YbRu2P2 (space group I4/mmm) was studied in HSE06, where its volume equals 15.8 Å³/atom.
trigonal La3O6Y (space group P3m1, No. 156) was studied in MACE-MPA-0 (machine-learned potential), where its volume equals 15.9 Å³/atom.
Within PBEsol, monoclinic ordered Hf0.75Ti0.25S2 (space group C2/m, No. 12) is found to have an energy of formation of -1.43 eV/atom.
trigonal Ir2Ru (space group P-3m1, No. 164) was studied in LDA, where its density of states within about 0.2 eV of the Fermi level equals 0.882 states/eV per atom, its mean Fermi velocity equals 6.600 10⁵ m/s, its Drude plasma energy (mean over directions) equals 9.769 eV, its Drude plasma energy (in the basal plane) equals 10.19 eV, its Drude plasma energy (along c) equals 8.864 eV and its resistivity times mean free path, ρλ (mean over directions) equals 4.023 10⁻¹⁶ Ω m².
orthorhombic Hg2PbSeTe3Zn (space group Pmm2, No. 25) was studied in MACE-MPA-0 (machine-learned potential) (remark: without LO-TO splitting), where its top optical phonon equals 167 cm-1.
orthorhombic AgMgPdPt (space group Pmmm, No. 47) was studied in PET-OMAD-S (machine-learned potential), where its shear modulus (Hill average) equals 48.22 GPa, its Young's modulus (Hill average) equals 129.7 GPa, its Poisson's ratio (Hill average) equals 0.345, its longitudinal speed of sound in a polycrystal equals 4.177 km/s, its transverse speed of sound in a polycrystal equals 2.033 km/s and its elastic Debye temperature equals 273.1 K.
Within MACE-MPA-0 (machine-learned potential), hexagonal ordered Ba0.5Sr0.5ZrO3 (space group P-6m2, No. 187) (remark: doubtful: the cell and its end members may not have kept one structure) is found to have an energy of mixing from BaZrO3 and SrZrO3 in the P63/mmc structure of 4.639 meV/atom.
tetragonal Fe2Pt3 (space group I4/mmm, No. 139) (on the lattice of Fe2Ni3) was studied in r2SCAN, where its lowest optical phonon at the zone centre (negative if imaginary) equals 113.9 cm⁻¹.
Within r2SCAN, orthorhombic Ca2La2Zn (space group Cmcm, No. 63) is found to have a volume of 34.0 Å³/atom.
Within r2SCAN, monoclinic AlO4W (space group P2_1/c, No. 14) is found to have an energy of formation of -2.56 eV/atom.
Within HSE06, monoclinic N2Sr3 (space group C2/m, No. 12) is found to have a lattice constant a of 15.91 Å, a lattice constant b of 4.046 Å, a lattice constant c of 10.05 Å, a density of 4.556 g/cm³, a mean distance to the nearest neighbour of 2.546 Å and a β of the conventional cell of 100.7 °.
orthorhombic Br4Fe (space group Cmmm, No. 65) was studied in rVV10, where its net moment equals 0.00 μB/atom.
Within HSE12, 1T-SnSe2 (space group P-3m1) (+1.5% uniaxial strain along [1-100]) is found to have a theoretical smallest direct gap of 2.029 eV. Experiment gives unstrained SnSe2 (CdI2 type, P-3m1) a smallest direct gap of 1.97 eV (single crystal, 77 K, allowed direct transitions, optical absorption edge).
Within r2SCAN+rVV10, orthorhombic FeO4Ta (space group F222, No. 22) is found to have a theoretical band gap of 2.06 eV.
Within LDA, cubic AgMgPdY (space group F-43m, No. 216) is found to have a volume of 18.8 Å³/atom.
tetragonal ordered Ga0.2Al0.8N (space group I4/m, No. 87) was studied in AK13, where its theoretical band gap equals 4.35 eV.
Within PBEsol, hexagonal C2GaNiV4 (space group P-6m2, No. 187) (remark: without LO-TO splitting) is found to have a top optical phonon of 722 cm-1.
tetragonal Al3FeMn2 (space group P4/mmm, No. 123) (+6.75% shear strain between [001] and [110]) was studied in PBEsol+DMFT, where its largest lasting moment of a d shell in the paramagnet equals 2.139 μB and its largest instantaneous moment of a d shell equals 2.670 μB.
cubic C4Hf3Mo (space group Pm-3m, No. 221) was studied in r2SCAN (remark: without LO-TO splitting), where its top optical phonon equals 585 cm-1.
tetragonal AgCuGeS4Zn (space group I-4, No. 82) was studied in r2SCAN, where its volume equals 20.0 Å³/atom.
Within WC, B1 AlN is found to have a theoretical band gap of 4.45 eV. Measurements on AlN (phase not stated) find a band gap of 6.2 eV (298 K, second group's measurement, ±0.1 eV, optical absorption).
SrGe2BrCl5 (space group Cm) was studied in DD-r2SCANH (remark: doubtful: the cells may differ in a second way, such as a distortion that only some of them made, so their differences needn't come from the stated change), where its theoretical band gap equals 4.51 eV.
tetragonal Te2Ti3 (space group I4/mmm, No. 139) (on the lattice of Hf3Te2) was studied in HSE06+D3(BJ), where its lowest optical phonon at the zone centre (negative if imaginary) equals 56.36 cm⁻¹.
hexagonal Ge2Mo3SiTi3 (space group P-62m, No. 189) was studied in SevenNet-0 (machine-learned potential), where its bulk modulus equals 155 GPa.